Crystal  Space group  System  Theory  Remark  Result
otherwise H-terminated Si(110)  -  band of the symmetric Si-Cl stretch of Cl bonded to Si (mixed with the Si-Si stretch of SiH bonded to two Cl and Si; one mode per cell) at the reacting site after the step SiH2Cl2(g) → SiHCl2* + H* (at two bonded surface atoms (bare Si and bare Si)), 1.3 nm² supercell  PBEsol  not checked against measurements; the product may have lower forms  out-of-plane IR intensity per cell 27 km/mol
monoclinic zirconium(IV) oxide  -  W_Zr center, spin magnetic moments of 0 and 1 μB in charge states +2 and +1, respectively  DD-r2SCAN  the host also self-traps holes; such values missed their lab check  classical (Franck-Condon) emission energy for radiative hole capture at charge +1 2.31 eV; vertical hole photoionization energy of the defect in charge state +2 4.19 eV
AlBr3 on W(110)  -  -  detailed balance with unit sticking on rev-vdW-DF2  this method missed its lab check on binding energies; a pose with a barely broken bond is lower; some starts fell apart, so it may be short-lived  common logarithm of the desorption rate coefficient k_des in s⁻¹ at 200 °C -12.1; common logarithm of the desorption rate coefficient k_des in s⁻¹ at 300 °C -7.2; common logarithm of the desorption rate coefficient k_des in s⁻¹ at 400 °C -3.7
amorphous InGaZnO_x (In/Ga/Zn molar ratio 1/3/2)  -  Zn atom (bonded to 4 O; 3.75 Å from the defect) at an O vacancy (charge +2; the missing O was bonded to 3 Ga; nearest metals Ga at 2.3 Å, Ga at 2.6 Å, Ga at 2.8 Å, Ga at 2.8 Å and Zn at 2.9 Å)  LAK on r2SCAN geometries  such values missed their lab check; a learned potential made the glass  QCC C_Q for Zn-67 16.9 MHz
(100) surface of δ-ZnCl2  -  reaction Zn* + 2 Cl* + 2 N2H4(g) → Zn vacancy + ZnCl2(N2H4)2(g) at a top Zn atom (originally bonded to 4 Cl), surface unit cell of 1.82 nm²  RPBE//r2SCAN+rVV10  not checked against measurements  ΔE_rxn per atom removed (overall reaction) -0.06 eV
the gas-phase ion-pair formation e⁻ + BF3(OH2) → BF2(OH2)⁺ + F⁻ + e⁻  -  -  ωB97M-V//ωB97X-D3(BJ)  not checked against measurements  thermochemical threshold at 0 K 9.72 eV
monoclinic hafnium(IV) oxide  -  Mo_Hf center, spin magnetic moments of 2 and 3 μB in charge states 0 and -1, respectively  r2SCAN  the host also self-traps holes; from an extrapolated curve; such barriers missed their lab check, and real ones can be far lower  ΔE_b for hole capture, q = -1 (classical, from potential energy curves along the configuration coordinate) 1.20 eV
Ia-3 In2O3 with 9.5×10²⁰ Ta atoms/cm³ occupying 3.12% of the In positions  -  periodic neutral impurity centers of point group 2, first coordination shell of 6 O, pristine r2SCAN lattice vectors, non-SOC calculation  LAK on r2SCAN geometries  not checked against measurements; another form is close in energy, and other methods may prefer it  relative band velocity at E_F (doped/undoped, with the dopant-array band-folding correction) 0.92; retained spectral weight (unfolded band, Fermi surface) 91 %; relative Ta weight in the band's Fermi-surface states 4.2 %; wavefunction weight of the undoped band on the replaced atom at k_F 1.7 %
initially bare TiN(100), then modified (added Cl: 5.6 per nm²)  -  recoil ejection of Cl from the surface, kick along the outward normal to the Cl atom, which has 1 Cl-Ti bond to the surface and is outermost, 0.71 nm² cell at 0 K  r2SCAN molecular dynamics  not checked against measurements; the fragment may still share charge with the slab where its flight was stopped  recoil energy threshold 4.22 eV; threshold recoil energy divided by the unrelaxed removal energy 1.00
C  Fd-3m  Mo on C's site, net spin 0 μB at charge +2 and 1 μB at charge +1  HISS  -  ΔQ (+2/+1) 5.47 amu^½ Å; max. atomic displacement, +2/+1 0.53 Å
SrAu2Sn2  P4/nmm  r2SCAN structure  HSE06 + Boltzmann transport with a constant mean free path  the same calculation in r2SCAN missed its lab check  ordinary R_H at 295 K (H ∥ a, low-field limit, negative if electron-like) 4.90 ×10⁻¹⁰ m³/C; low-field ordinary Hall coeff. (295 K, B ∥ c, n-type negative) -0.962 ×10⁻¹⁰ m³/C; directional mean of the ordinary Hall coefficient for ω_cτ ≪ 1 at 295 K (R_H < 0 for electrons) 2.95 ×10⁻¹⁰ m³/C
otherwise bare NiSi(010) slab (Pnma, with b the smallest lattice parameter) carrying 28.3 H adatoms per nm²  -  surface unit cell of 1.13 nm²  r2SCAN+rVV10  a rebuilt layer, which a real surface needn't reach; the starting surface has a lower form  mean net atomic charge (Bader) before modification, surface Si that gains 1 added H neighbors 0.29 e; ⟨q_Bader⟩ after modification, surface Si coordinated by 1 added H 1.37 e; average intact back-bond distance to Ni and Si prior to modification, for surface Si subsequently coordinated by 1 added H 2.365 Å; average length of intact back bonds to Ni and Si after modification, for surface Si bonded to 1 added H 2.345 Å
atomic N on CH3C-precovered Rh(111) (5.0 CH3C/nm²)  -  1.01 nm² surface supercell  r2SCAN+rVV10//rev-vdW-DF2  the same calculation in rev-vdW-DF2 missed its lab check on clean surfaces; the slab's lower magnetic state isn't used  energy of formation from NH3(g) and H2(g) 0.56 eV; adsorption energy difference from the bare surface (positive if weaker) 0.21 eV
Mo(acac)3* → Mo(acac)2* + acac* on Mo(110)  -  acac: acetylacetonate  optB88-vdW//rev-vdW-DF2  the same calculation in rev-vdW-DF2 missed its lab check; the barrier may be too low, as DFT didn't follow the whole path; an earlier saddle may be higher  forward activation barrier from the adsorbed reactant 0.94 eV; E_a,app (from the gas-phase reactant) -5.56 eV
the gas-phase reaction MnCp2 + NH3 → MnCp(NH2) + CpH  -  -  PBE0-D3(BJ)  not checked against measurements; the saddle lies below the separated products; a ground state's spin is unsure; the barrier from the reactants' complex may be much higher  ΔH‡ (298 K), one step, relative to separated reactants 56.3 kJ/mol; ΔS‡ (298 K, 1 bar), one step, relative to separated reactants -163 J/(mol K)
clean Ge(001)-(2×1) apart from the reaction site  -  reaction C2H5* → H* + C2H4(g) (β-hydride elimination; the group's β H atom goes to a surface Ge atom that is two bonds from its site) at the two atoms of one dimer (Ge-C2H5 and Ge-H), surface cell area 2.56 nm²  transition-state theory on rev-vdW-DF2//r2SCAN+rVV10  not checked against measurements; the products lie above the transition state  log10 of the rate constant in s⁻¹ at 300 °C -0.5; log10 of the rate constant in s⁻¹ at 400 °C 1.6; log10 of the rate constant in s⁻¹ at 500 °C 3.1